Calculated properties

PET-OMat-S (machine-learned potential) predicts that Fe$_4$CoNi$_2$ (R$\bar{3}$m, rhombohedral) has a lowest zone-center optical phonon frequency (negative if imaginary) of 128.9 cm-1.
DFT (PBEsol) gives GaAl$_4$ (P$\bar{1}$, triclinic) a density of states within about 0.4 eV of the Fermi energy of 0.387 states/eV per atom.
r2SCAN meta-GGA gives B substituting for Si in Li2Si2O5 (P2) (1 in 8) a net spin magnetic moment per cell of 1 μB and a largest single-site spin moment (m$_{max}$) of 0.563 μB.
DFT (PBEsol) predicts that the (010) BaNCSCl surface (P2$_1$/m, monoclinic) (6.9 Å thin film) has a calculated direct gap E$_g$,dir of 3.848 eV.